Computed values

- monoclinic hafnium dioxide, Br substitutional on O, charge +2, spin 1/2, on the O site with 3 Hf at a mean 2.08 Å, about C1 symmetry, nucleus: Hf with 7 O at 2.06 to 2.31 Å and 1 Br at 2.86 Å, 2.17 Å from the atom with the most spin: DD-PBE0 on HSE06 geometries (remark: this charge is never the stable one) Voronoi spin population of the atom -0.007 electrons
- 4H-carborundum, P–F defect pair (P_Si–F_i), 4H polytype, charge +1, spin 1/2, on the quasi-cubic site of Si, about C1 symmetry, nucleus: C with 1 P at 1.77 Å, 2 Si at 1.83 to 1.90 Å and 1 F at 2.02 Å, with the most spin: r2SCAN on HSE06 geometries (remark: this charge is never the stable one) Voronoi spin population of the atom 0.679 electrons
- tetragonal rutile tin(IV) oxide, Tc substitutional on Sn, charge +1, spin 1, about C2h symmetry, nucleus: Sn with 6 O at 2.05 to 2.14 Å, 3.73 Å from the atom with the most spin, mean of 4 alike: PBEsol on HSE06 geometries Voronoi spin population of the atom 0.005 electrons
- diamond-cubic Ge in Fd-3m, Mg on Ge's site, at the measured lattice, charge -1, spin 1/2, about Cs symmetry, nucleus: Ge with 4 Ge at 2.45 Å, 3.88 Å from the atom with the most spin, mean of 2 alike: DD-PBE0 on HSE06 geometries (remark: not fully relaxed; probably depends on the cell's size; sensitive to the k-mesh) Voronoi spin population of the atom 0.028 electrons